First-principles data

## PtCuAl4 (space group I422)
WC results
volume: 15.4 Å3/atom

## Sn2Ag3Co3 (space group Pmm2)
PET-OMat-S (machine-learned potential) results
volume: 16.3 Å3/atom